DFT results

| formula | case | theory | remark | result |
|---|---|---|---|---|
| reaction Mo(EtCp)* + O* → Mo(cyclo[C(CH2CH2)CHCHCHCH])* + OH* on Mo(110) | - | harmonic transition-state theory on optB88-vdW//rev-vdW-DF2 | the same calculation in rev-vdW-DF2 missed its lab check on barriers | log10 of the forward rate constant in s⁻¹ (200 °C, per site at unit coverages) -7.3; log10 of the forward rate constant in s⁻¹ (300 °C, per site at unit coverages) -3.9; log10 of the forward rate constant in s⁻¹ (400 °C, per site at unit coverages) -1.4; log10 of the backward rate constant in s⁻¹ (300 °C, per site at unit coverages) 3.5 |
| C₆H₆_ad + O_ad → cyclo[CCHCHCHCHCH]_ad + OH_ad on Ru(10-11) | - | harmonic transition-state theory on optB88-vdW//rev-vdW-DF2 | the same calculation in rev-vdW-DF2 missed its lab check on barriers | log10 of the forward rate constant in s⁻¹ (200 °C, per site at unit coverages) -2.2; log10 of the forward rate constant in s⁻¹ (300 °C, per site at unit coverages) 0.5; log10 of the forward rate constant in s⁻¹ (400 °C, per site at unit coverages) 2.3; log10 of the backward rate constant in s⁻¹ (300 °C, per site at unit coverages) 4.8 |
| reaction Ti(CH3CH(CH3)O)3(NH3)* → Ti(CH3CH(CH3)O)3(NH2)* + H* on N/Ti-terminated TiN(100) | - | harmonic transition-state theory on rev-vdW-DF2 | this method missed its lab check on barriers | log10 of the forward rate constant in s⁻¹ (200 °C) 7.2; log10 of the forward rate constant in s⁻¹ (300 °C) 8.0; log10 of the forward rate constant in s⁻¹ (400 °C) 8.7; log10 of the backward rate constant in s⁻¹ (300 °C, per site at unit coverages) 1.4 |
| reaction IrO(EtCp)* → Ir(EtCp)* + O* on Ir(211) | - | harmonic transition-state theory on rev-vdW-DF2 | this method missed its lab check on barriers | log10 of the forward rate constant in s⁻¹ (200 °C) 9.1; log10 of the forward rate constant in s⁻¹ (300 °C) 9.8; log10 of the forward rate constant in s⁻¹ (400 °C) 10.2; log10 of the backward rate constant in s⁻¹ (300 °C, per site at unit coverages) 1.6 |
| Ta(CH₃)Cl₂* dissociation to TaCl₂* + CH₃* on Al₃Ta(110)-Al | - | harmonic transition-state theory on optB88-vdW//rev-vdW-DF2 | the same calculation in rev-vdW-DF2 missed its lab check on barriers | log10 of the forward rate constant in s⁻¹ (200 °C) 7.4; log10 of the forward rate constant in s⁻¹ (300 °C) 8.5; log10 of the forward rate constant in s⁻¹ (400 °C) 9.2; log10 of the backward rate constant in s⁻¹ (300 °C, per site at unit coverages) 7.6 |
| the reaction SiHBr3* → SiBr3* + H* on Si-terminated C54-TiSi2(111) | - | harmonic transition-state theory on r2SCAN+rVV10//rev-vdW-DF2 | the same calculation in rev-vdW-DF2 missed its lab check on barriers; no saddle, as the path falls straight to the products | log10 of the forward rate constant in s⁻¹ (200 °C) 13.0; log10 of the forward rate constant in s⁻¹ (300 °C) 13.0; log10 of the forward rate constant in s⁻¹ (400 °C) 12.9; log10 of the backward rate constant in s⁻¹ (300 °C, per site at unit coverages) 5.7; log10 of the reaction probability per collision from the gas (300 °C) -0.4 |
| the reaction Mo(NH2)Cl3* → Mo(NH)Cl3* + H* on Mo/N-terminated β-Mo2N(001) | - | harmonic transition-state theory on RPBE//rev-vdW-DF2 | - | log10 of the forward rate constant in s⁻¹ (200 °C) 0.6; log10 of the forward rate constant in s⁻¹ (300 °C) 2.8; log10 of the forward rate constant in s⁻¹ (400 °C) 4.4 |
| the reaction N2H4* → 2 NH2* on Rh(111) precovered with 3.0 CH2CHCH2 per nm² | 1.01 nm² cell | harmonic transition-state theory on RPBE//rev-vdW-DF2 | - | log10 of the forward rate constant in s⁻¹ (200 °C) 7.4; log10 of the forward rate constant in s⁻¹ (300 °C) 8.3; log10 of the forward rate constant in s⁻¹ (400 °C) 8.9; log10 of the backward rate constant in s⁻¹ (300 °C, per site at unit coverages) -0.8 |
| Ta(NH₂)F₂(a) + H(a) → Ta(NH₂)F(a) + HF(a) on an ε-TaN(10-11) slab terminated by N atoms | - | harmonic transition-state theory on r2SCAN+rVV10//rev-vdW-DF2 | the same calculation in rev-vdW-DF2 missed its lab check on barriers; freeing the products takes more than this barrier; a reactant or product has no intact minimum | log10 of the forward rate constant in s⁻¹ (200 °C, per site at unit coverages) -18.3; log10 of the forward rate constant in s⁻¹ (300 °C, per site at unit coverages) -12.8; log10 of the forward rate constant in s⁻¹ (400 °C, per site at unit coverages) -8.8 |
| BH* + * → B* + H* on W(110), with * a surface site | - | harmonic transition-state theory on RPBE//rev-vdW-DF2 | - | log10 of the forward rate constant in s⁻¹ (200 °C) 7.0; log10 of the forward rate constant in s⁻¹ (300 °C) 8.0; log10 of the forward rate constant in s⁻¹ (400 °C) 8.7; log10 of the backward rate constant in s⁻¹ (300 °C, per site at unit coverages) 8.6 |
| the reaction SiH2N(CH3)2* → SiHN(CH3)2* + H* on Si-terminated NbSi2(10-12) | - | harmonic transition-state theory on optB88-vdW//rev-vdW-DF2 | the same calculation in rev-vdW-DF2 missed its lab check on barriers | log10 of the forward rate constant in s⁻¹ (200 °C) 9.0; log10 of the forward rate constant in s⁻¹ (300 °C) 9.7; log10 of the forward rate constant in s⁻¹ (400 °C) 10.2; log10 of the backward rate constant in s⁻¹ (300 °C, per site at unit coverages) 9.0 |
| the reaction CH3C(CH)CH2* → CH3C(CH)CH* + H* on Si-terminated hexagonal MoSi2(10-11) | - | harmonic transition-state theory on rev-vdW-DF2 | this method missed its lab check on barriers | log10 of the forward rate constant in s⁻¹ (200 °C) 7.6; log10 of the forward rate constant in s⁻¹ (300 °C) 8.5; log10 of the forward rate constant in s⁻¹ (400 °C) 9.2; log10 of the backward rate constant in s⁻¹ (300 °C, per site at unit coverages) 3.8 |